r2SCAN+rVV10//rev-vdW-DF2 predicts that Mo(111) with adsorbed SiF2 (remark: the same calculation in rev-vdW-DF2 missed its lab check) has an adsorption energy E_ads (negative = bound) of -3.64 eV and a formation energy referenced to gas-phase HF, SiH4 and H2 of -4.50 eV. r2SCAN predicts that interstitial O in amorphous Ga-Zn oxide (Ga:Zn = 1:5) (at a site where it rests at charge 0 as a peroxide ion, with O bonded to Zn at 1.93 Å, Zn at 2.08 Å, and O bonded to Zn at 1.94 Å, Zn at 1.98 Å, Fermi level at the conduction band minimum, against ½O2) (remark: a learned potential made the glass; not checked against measurements, and a related check on crystals missed; one site in one model) has a charged-state formation energy (q = 0) of 0.71 eV. r2SCAN ΔSCF gives the O atom (of those within 4 Å) whose 1s level changes most at an O vacancy holding one H (charge -1; with two electrons trapped on metals) in In-Ga-Zn oxide (amorphous, 2:1:2 metal atomic ratio) (remark: not checked against measurements; a learned potential made the glass; most sites may ionize in a larger cell; some sites aren't minima in HSE06; some sites include a lasting rearrangement of the glass; most sites are probably less stable than at charge +1) a 1σ spread of the O 1s core-level binding-energy shift over 10 sites of 0.55 eV. PBEsol predicts that a Mn dopant on a Ni site in nickel monoaluminide (space group Pm-3m) (remark: not checked against measurements; it's magnetic in only some functionals) has a relative formation energy of Mn (most stable site = 0) under extreme Ni-rich conditions, at which a native defect forms at no energy cost of 1.12 eV, a relative formation energy of Mn (most stable site = 0) under extreme Al-rich conditions, at which a native defect forms at no energy cost of 0.00 eV and a ΔE_f relative to the most stable Mn site (midpoint chemical potentials) of 0.12 eV. PBE0-D3(BJ)/SMD//B3LYP-D4 with 12 explicit outer waters gives the aqueous equilibrium [Zn(H2PO4)(H2O)5]⁺ + H2PO4⁻ ⇌ [Zn(H2PO4)2(H2O)3] + 2 H2O (ligand, in any protonation state: phosphate) (remark: the same calculation in ωB97M-V/SMD missed its lab check; the method's mean absolute error on like measurements is 2.2 log units) a log10 of the complex formation constant at 25 °C of 1.8. HSE06 gives a Ta dopant on a Hf site in polar orthorhombic hafnium oxide (space group Pca21) (overall spin moment 0 μB when the defect charge is -3, 1 μB when it is -4) (remark: such values missed their lab check) a ΔE_rel at q = -3, initial geometry q = -4 of 1.22 eV, an electron–phonon coupling strength (Huang–Rhys factor) in charge state -3, from the geometry of charge state -4 of 58, an accepting-mode phonon energy ħΩ for charge state -3, along the -3/-4 configuration coordinate of 17 meV, a ΔE_rel at q = -4, initial geometry q = -3 of 0.95 eV, an electron–phonon coupling strength (Huang–Rhys factor) in charge state -4, from the geometry of charge state -3 of 50 and an accepting-mode phonon energy ħΩ for charge state -4, along the -3/-4 configuration coordinate of 14 meV. r2SCAN gives a Ga atom (bonded to 4 O; 2.76 Å from the defect) at interstitial H (charge -1; as a hydroxyl; nearest metals Ga at 2.3 Å, Zn at 2.4 Å, Zn at 2.7 Å, Ga at 2.8 Å and In at 2.9 Å) in reduced-density amorphous InGaZnO4 (ρ = 5.53 g cm⁻³) (remark: such values missed their lab check; a learned potential made the glass; metals trap two of the electrons, and in HSE06 such forms are almost never as stable as charge +1) a ⁷¹Ga QCC (C_Q) of 15.6 MHz and an asymmetry parameter of the nuclear quadrupole interaction of 0.22. PBE0-D3(BJ)/SMD//B3LYP-D4 gives the aqueous cleavage of the Si-C bond of Si(OSiH3)(OH)2-CH3 (a cluster model of a low-k organosilicate) by acid hydrolysis with H3O⁺ (3 further explicit waters, etchant at 1 mol/L, dissociative path) (remark: this method missed its lab check; probably too high, as the hydronium must stay beside the bond) a free energy of the pre-reaction complex with respect to the isolated reactants at 25 °C of 23.3 kJ/mol, a Gibbs energy of the first transition state relative to the separated reactants (Si-C breaks and H transfer, 25 °C) of 168.3 kJ/mol, a ΔG(intermediate) vs. separated reactants (bond broken, site left vacant, 25 °C) of 152.8 kJ/mol and a ΔG_PC relative to isolated reactants (T = 25 °C) of -43.9 kJ/mol. scalar-relativistic Hartree-Fock gives an isolated pair of neutral Ga atoms (lowest electronic state found, relative to the separate atoms) (remark: not checked against measurements) an interatomic potential at 2 Å of 0.950 eV and an interatomic potential at 2.2 Å of 0.045 eV. rev-vdW-DF2 gives Sn(NMe2)4 adsorbed on bare Ir(111) (undissociated, 0.98 molecules/nm²) (remark: the same calculation in r2SCAN+rVV10 missed its lab check; partly dissociated, with a bond stretched by over 18%; at best metastable, as a reacted form is lower in r2SCAN+rVV10) an adsorption energy (negative if bound) of -3.94 eV. r2SCAN gives layered hexagonal (held flat) Al0.67Sc0.33N with Zn on 18.8% of the cation sites and compensating vacancies on 6.25% of the N sites (stress-free, one quasi-random Al23Sc16Zn9N45 cell) (remark: not checked against measurements) a unit-cell edge length a of 3.487 Å and a c lattice parameter of 4.305 Å. scalar-relativistic Hartree-Fock gives a two-atom system of uncharged B and As in free space (lowest-energy electronic solution found, vs. two non-interacting atoms) (remark: not checked against measurements) an interatomic potential at 0.35 Å of 976.6 eV, an interatomic potential at 0.4 Å of 704.8 eV, an interatomic potential at 0.45 Å of 506.5 eV, an interatomic potential at 0.5 Å of 367.9 eV, an interatomic potential at 0.6 Å of 204.5 eV and an interatomic potential at 0.7 Å of 121.9 eV. HSE06 (relaxed in HSE06) + transition-state theory with r2SCAN prefactors gives oxygen vacancy (V_O) in amorphous indium gallium zinc oxide with In:Ga:Zn = 3:1:2 (168-atom model no. 5) (remark: a learned potential made the glass; not checked against measurements; the highest saddle's energy is only estimated) an Arrhenius activation energy of the defect diffusivity (q = +2, 100–400 °C) of 1.18 eV and a base-10 logarithm of the diffusivity prefactor D_0 in cm²/s in the +2 charge state, 100–400 °C of -0.6. RPBE gives near-interface trivalent silicon (two N back bonds, one O back bond), Si4O5N2 on Si(001) (4.1 Å into the amorphous Si4O5N2 from interface 1, total charge 0, reaction: Si• + HCl → Si-Cl + H) (remark: one path at one site in one model; the released atom ends up bonded, not free; a doubtful saddle; no saddle lies above both ends; not checked against measurements) a ΔE‡ (forward) of 0.00 eV. PBEsol on r2SCAN geometries predicts that a Mo dopant on a Ta site in N3Ta4 (space group I4/mmm) (ordered alloy, most stable of the symmetry-inequivalent sites) (remark: not checked against measurements) has a dissolution energy of Mo with elemental bulk Mo and Ta as reference states of 0.97 eV. PBE0-D3(BJ)//ωB97X-D3(BJ) gives the gas-phase dissociative electron attachment e⁻ + SnH3(NEt2) → SnH3⁻ + NEt2 (remark: not checked against measurements) a 0 K thermochemical threshold energy of 0.54 eV.